r2SCAN + a Boltzmann size-effect model run on PdIn (Pm-3m), (110) top surface, current in that plane and perpendicular to [001], single crystal with fully diffuse surfaces (remark: not checked against measurements; its bulk resistivity comes from a calculation that missed its lab check) finished: ρ_film (5 nm, 295 K) = 17.4 micro-ohm cm, ρ_film (10 nm, 295 K) = 13.8 micro-ohm cm, ρ_film (20 nm, 295 K) = 11.9 micro-ohm cm
r2SCAN + a Boltzmann size-effect model run on LuRh₃B₂ (No. 191), no grain boundaries, completely diffuse surface scattering, orientation average (remark: not checked against measurements; its bulk resistivity comes from a calculation that missed its lab check) finished: ρ_film (5 nm, 295 K) = 94.7 micro-ohm cm, ρ_film (10 nm, 295 K) = 79.3 micro-ohm cm, ρ_film (20 nm, 295 K) = 71.5 micro-ohm cm, ρ_film (50 nm, 295 K) = 67.1 micro-ohm cm
r2SCAN + a Boltzmann size-effect model run on delta-Ni₂Al₃, single-crystalline, (10-10) top surface, I ∥ [-12-10], specularity parameter p = 0 at all surfaces (remark: not checked against measurements; its bulk resistivity comes from a calculation that missed its lab check) finished: ρ_film (5 nm, 295 K) = 15.8 micro-ohm cm, ρ_film (10 nm, 295 K) = 10.6 micro-ohm cm, ρ_film (20 nm, 295 K) = 7.66 micro-ohm cm
r2SCAN + a Boltzmann size-effect model run on Hf₂PbC (No. 194), single-crystalline, (0001) top surface, I ∥ [11-20], specularity parameter p = 0 at all surfaces (remark: not checked against measurements; its bulk resistivity comes from a calculation that missed its lab check) finished: ρ_film (5 nm, 295 K) = 16.1 micro-ohm cm, ρ_film (10 nm, 295 K) = 14.3 micro-ohm cm, ρ_film (20 nm, 295 K) = 13.3 micro-ohm cm
r2SCAN + SOC + a Boltzmann size-effect model run on CaCu5-type YCu5 (P6/mmm), averaged over orientations, single crystal with fully diffuse surfaces (remark: not checked against measurements; its bulk resistivity comes from a calculation that missed its lab check) finished: ρ_film (5 nm, 295 K) = 20.9 micro-ohm cm, ρ_film (10 nm, 295 K) = 15.5 micro-ohm cm, ρ_film (20 nm, 295 K) = 12.6 micro-ohm cm, ρ_film (50 nm, 295 K) = 10.9 micro-ohm cm
r2SCAN + a Boltzmann size-effect model run on CaCu₂Si₂ (No. 139), single-crystalline, (110) top surface, I ∥ [1-11], specularity parameter p = 0 at all surfaces (remark: not checked against measurements; its bulk resistivity comes from a calculation that missed its lab check) finished: ρ_film (5 nm, 295 K) = 16.8 micro-ohm cm, ρ_film (10 nm, 295 K) = 12.4 micro-ohm cm, ρ_film (20 nm, 295 K) = 9.92 micro-ohm cm
r2SCAN + a Boltzmann size-effect model run on D8m W₅Si₃, single-crystalline, (110) top surface, in-plane current with I ⟂ [001], specularity parameter p = 0 at all surfaces (remark: not checked against measurements; its bulk resistivity comes from a calculation that missed its lab check) finished: ρ_film (5 nm, 295 K) = 56.2 micro-ohm cm, ρ_film (10 nm, 295 K) = 50.3 micro-ohm cm, ρ_film (20 nm, 295 K) = 47.5 micro-ohm cm
r2SCAN + a Boltzmann size-effect model run on V₃PN (No. 63), single-crystalline, (100) top surface, in-plane current with I ⟂ [001], specularity parameter p = 0 at all surfaces (remark: not checked against measurements; its bulk resistivity comes from a calculation that missed its lab check; the mean free path is too short for Boltzmann transport to be reliable) finished: ρ_film (5 nm, 295 K) = 117 micro-ohm cm, ρ_film (10 nm, 295 K) = 105 micro-ohm cm, ρ_film (20 nm, 295 K) = 99.0 micro-ohm cm
r2SCAN + a Boltzmann size-effect model run on ScGe (No. 63), single-crystalline, (110) top surface, in-plane current with I ⟂ [001], specularity parameter p = 0 at all surfaces (remark: not checked against measurements; its bulk resistivity comes from a calculation that missed its lab check) finished: ρ_film (5 nm, 295 K) = 59.6 micro-ohm cm, ρ_film (10 nm, 295 K) = 48.6 micro-ohm cm, ρ_film (20 nm, 295 K) = 42.9 micro-ohm cm
r2SCAN + a Boltzmann size-effect model run on C15 Al₂Sc (No. 227), single-crystalline, (111) top surface, I ∥ [10-1], specularity parameter p = 0 at all surfaces (remark: not checked against measurements; its bulk resistivity comes from a calculation that missed its lab check) finished: ρ_film (5 nm, 295 K) = 28.9 micro-ohm cm, ρ_film (10 nm, 295 K) = 22.5 micro-ohm cm, ρ_film (20 nm, 295 K) = 19.1 micro-ohm cm
PBEsol + a Boltzmann size-effect model run on L12 LaSn₃, no grain boundaries, completely diffuse surface scattering, orientation average (remark: not checked against measurements; its bulk resistivity comes from a calculation that missed its lab check; the lattice has imaginary phonons at 295 K in one or more functionals) finished: ρ_film (5 nm, 295 K) = 28.5 micro-ohm cm, ρ_film (10 nm, 295 K) = 23.7 micro-ohm cm, ρ_film (20 nm, 295 K) = 21.3 micro-ohm cm, ρ_film (50 nm, 295 K) = 20.0 micro-ohm cm
r2SCAN + a Boltzmann size-effect model run on hexagonal VSi₂, single-crystalline, (10-11) top surface, I ∥ [-12-10], specularity parameter p = 0 at all surfaces (remark: not checked against measurements; its bulk resistivity comes from a calculation that missed its lab check) finished: ρ_film (5 nm, 295 K) = 87.5 micro-ohm cm, ρ_film (10 nm, 295 K) = 78.2 micro-ohm cm, ρ_film (20 nm, 295 K) = 73.7 micro-ohm cm